DFT-PBEsol predicts that Zr substituting for Ni at the Σ9 (221)[1-10] symmetric tilt grain boundary in CsCl-type NiAl (one Zr atom per 0.25 nm² of boundary, pulled along its normal at 0 K with the lateral lattice held, 56-site bicrystal 4.0 Å across at its narrowest with boundaries 14 Å apart) (remark: not checked against measurements; a lower structure of the boundary may exist; the boundary with Zr gave way in part first, so it may depend much on the loading steps) has a relative change in theoretical tensile strength from the clean GB of -15.9 %.
RPBE gives fcc Ag Σ5(310)[001] STGB (Ga on a host site at the boundary) (coverage of 1 Ga per 0.27 nm² of grain boundary, strained in tension perpendicular to the boundary at 0 K without Poisson contraction, 40-site bicrystal supercell with a smallest lateral dimension of 4.1 Å and boundaries separated by 13 Å) (remark: not checked against measurements; too small to tell from the scatter between runs) a relative change in theoretical tensile strength from the clean GB of 7.8 %.
RPBE predicts that bcc W Σ3(111)[1-10] STGB (interstitial O at the boundary) (coverage of 1 O per 0.17 nm² of grain boundary, strained in tension perpendicular to the boundary at 0 K without Poisson contraction, 30-site bicrystal supercell with a smallest lateral dimension of 4.5 Å and boundaries separated by 14 Å) (remark: not checked against measurements) has a relative change in theoretical tensile strength from the clean GB of -55.1 %.
RPBE gives N solute occupying an interstice in the Σ9 (114)/[1-10] symmetric tilt GB of bcc Mo (coverage of 1 N per 0.21 nm² of grain boundary, strained in tension perpendicular to the boundary at 0 K without Poisson contraction, 36-site bicrystal supercell with a smallest lateral dimension of 4.5 Å and boundaries separated by 14 Å) (remark: not checked against measurements; too small to tell from the scatter between runs) a relative change in theoretical tensile strength from the clean GB of 5.6 %.
RPBE gives Te substituting for Cu at the Σ5 (210)[001] symmetric tilt grain boundary in fcc Cu (one Te atom per 0.14 nm² of boundary, pulled along its normal at 0 K with the lateral lattice held, 30-site bicrystal 3.6 Å across at its narrowest with boundaries 12 Å apart) (remark: not checked against measurements) a relative change in theoretical tensile strength from the clean GB of -48.5 %.
DFT-PBEsol gives Hg substituting for Al at the Σ7 (321)[-111] symmetric tilt grain boundary in fcc Al (one Hg atom per 0.30 nm² of boundary, pulled along its normal at 0 K with the lateral lattice held, 52-site bicrystal 4.9 Å across at its narrowest with boundaries 14 Å apart) (remark: not checked against measurements; the boundary with Hg rearranged before its highest stress; too small to tell from the scatter between runs) a relative change in theoretical tensile strength from the clean GB of -9.3 %.